First-principles data

transition-state theory on optB88-vdW//r²SCAN+rVV10 predicts that the reaction Mo(CO)6 → Mo(CO)5* + CO on aminated (001) facet of monoclinic HfO2 with bridge sites occupied by NH2 at 3.8 groups/nm² and OH at 3.8 groups/nm² (1.06 nm² surface unit cell, gas-phase pressure of 10 Pa) (remark: r2SCAN+rVV10 missed its lab check on sticking probabilities; the slab has a lower form) has a Arrhenius activation energy of the reaction from the adsorbed state (250 °C) of 1.28 eV, a log10 of the rate constant of the reaction from the adsorbed state in s⁻¹ (250 °C) of 0.6, a log10 of the reverse rate constant in s⁻¹ (250 °C) of 8.6 and a log10 of the reaction probability per collision (250 °C) of -11.0. transition-state theory on rev-vdW-DF2//r²SCAN+rVV10 gives the reaction MoOF3* + H2 → MoHOF2* + HF on monoclinic ZrO2(-111) terminated by 4.5 bridging OH per nm² and carrying the product of the step O-H* + MoOF4 → O-MoOF3* + HF (1.33 nm² surface unit cell, gas-phase pressure of 10 Pa) (remark: not checked against measurements; the saddle may be that of another motion) a log10 of the reverse rate constant in s⁻¹ (250 °C) of 11.2 and a log10 of the reaction probability per collision (250 °C) of -14.6. r²SCAN+rVV10 gives the reaction PH2(tBu) → PH(tBu)* + H* (PH2(tBu) = (tert-butyl)phosphine) on (2×1)-reconstructed Si0.5Ge0.5(100) with each dimer atom capped by one Cl (cell footprint 1.22 nm²) (remark: not checked against measurements; one random arrangement of the alloy) a reaction energy (from the separated reactants to the adsorbed products) of 0.24 eV. r²SCAN+rVV10 gives trichloro(cyclopentadienyl)hafnium adsorbed on bare cubic-phase TaN(100) with a distortion (cell footprint 1.54 nm²) (remark: not checked against measurements; a structure isn't fully relaxed; its electronic state is in doubt; the ideal slab's distortion is peculiar to this cell) a molecular adsorption energy (negative if bound) of -3.68 eV. transition-state theory on rev-vdW-DF2//r²SCAN+rVV10 predicts that the reaction C9H13O3Si* + H2O → SiPh(OMe)3 + OH* at a full inhibitor layer of trimethoxy(phenyl)silane (bound by SiPh(OMe)3 → SiC9H13O3* + ½ H2; 1.3 per nm²) on clean (110) surface of tungsten (1.48 nm² surface unit cell, gas-phase pressure of 10 Pa) (remark: r2SCAN+rVV10 missed its lab check on layers' densities and losses; some of the layer's molecules broke further as it was packed) has a Arrhenius activation energy of desorption of the gaseous product (250 °C) of 3.13 eV and a log10 of the rate constant of desorption of the gaseous product in s⁻¹ (250 °C) of -7.7. optB88-vdW//r²SCAN+rVV10 predicts that the reaction O-H* + MoO2Br2 → O-MoO2Br* + HBr on OH-terminated disordered RuO2 layer on Ru(0001) at 3.8 OH/nm², modelling native ruthenium oxide (cell footprint 1.57 nm²) (remark: r2SCAN+rVV10 missed its lab check on barriers; includes a change of the surface's moments; its electronic state is in doubt; one patch of a glass that a learned potential made; the adsorbed molecule has a nearly broken bond) has an activation barrier (from the adsorbed state) of 0.96 eV. rev-vdW-DF2//r²SCAN+rVV10 gives the reaction C2H5O* + H2 → EtOH + H* at a full inhibitor layer of ethanol (bound by EtOH + OH* → C2H5O* + H2O; 3.4 per nm²) on amorphous MoO3 surface bearing 4.1 OH groups per square nanometer, a model of the native oxide on Mo metal (cell footprint 1.46 nm²) (remark: r2SCAN+rVV10 missed its lab check on layers' densities and losses; one patch of a glass that a learned potential made) an activation barrier (from the adsorbed state) of 1.54 eV, a transition-state energy (relative to the separated reactants) of 1.42 eV, a reaction energy (from the separated reactants to the adsorbed products) of 1.40 eV, a reaction energy (from the separated reactants to the separated products) of 1.66 eV and a desorption energy of the gaseous product of 0.26 eV. r²SCAN+rVV10 predicts that tricarbonyl(trimethylenemethane)ruthenium adsorbed on a full inhibitor layer of aniline (bound by aniline → C6H6N* + H*; 2.7 per nm²) on adsorbate-free amorphous Al2O3 (cell footprint 1.11 nm²) (remark: not checked against measurements; one patch of a glass that a learned potential made) has a molecular adsorption energy (negative if bound) of -0.98 eV.